First-principles data

With r2SCAN, we obtain for Dy3CoO6 (space group #36) a lowest optical phonon frequency at Γ of 75 1/cm.
Calculations on MgHg2Se2S (space group #36) with r2SCAN+rVV10 yield a lowest optical phonon frequency at Γ of 21 1/cm and a highest Γ-point phonon frequency including LO–TO splitting of 377 1/cm.
Calculations on La2HfSe5 (space group Pnma) with r2SCAN+rVV10 yield a lowest optical phonon frequency at Γ of 43 1/cm and a highest Γ-point phonon frequency including LO–TO splitting of 226 1/cm.
Calculations on manganese(II) orthogermanate (space group #62) with r2SCAN+U yield a lowest optical phonon frequency at Γ of 42 1/cm.
With r2SCAN, we obtain for BaPd2Sb2 (space group #139) a lowest optical phonon frequency at Γ of -36 1/cm and a frequency of the highest optical mode at q = 0 neglecting LO–TO splitting of 160 1/cm.
Calculations on ordered ZnTe0.75Se0.25 (space group #215) with r2SCAN+rVV10 yield a lowest optical phonon frequency at Γ of 58 1/cm and a highest Γ-point phonon frequency including LO–TO splitting of 218 1/cm.
With r2SCAN, we obtain for yttrium orthochromite (space group #62) a lowest optical phonon frequency at Γ of 111 1/cm.
With r2SCAN+U, we obtain for NiTeO3 (space group Pnma) a lowest optical phonon frequency at Γ of 100 1/cm.
With r2SCAN, we obtain for Ba2CrTaO6 (space group #194) a lowest optical phonon frequency at Γ of 50 1/cm.
Calculations on Gd2WO6 (space group #19) with r2SCAN yield a lowest optical phonon frequency at Γ of 62 1/cm.
With r2SCAN+U, we obtain for MnFeSiO4 (space group Pnma) a lowest optical phonon frequency at Γ of 62 1/cm.
With r2SCAN+rVV10, we obtain for 1T-nickel ditelluride (space group #164) a lowest optical phonon frequency at Γ of 84 1/cm and a frequency of the highest optical mode at q = 0 neglecting LO–TO splitting of 227 1/cm.
Calculations on Ca3Mo2O7 (space group #36) with r2SCAN yield a lowest optical phonon frequency at Γ of 94 1/cm.
Calculations on CaAgAsO4 (space group #63) with r2SCAN yield a lowest optical phonon frequency at Γ of 37 1/cm and a frequency of the highest optical mode at q = 0 neglecting LO–TO splitting of 855 1/cm.
With r2SCAN+rVV10, we obtain for ZnGaPS (space group #160) a lowest optical phonon frequency at Γ of 76 1/cm and a highest Γ-point phonon frequency including LO–TO splitting of 407 1/cm.
With r2SCAN+D4, we obtain for Hg2SiO4 (space group #70) a lowest optical phonon frequency at Γ of 53 1/cm, a highest Γ-point phonon frequency including LO–TO splitting of 977 1/cm and an out-of-plane static relative permittivity εr of 9.01.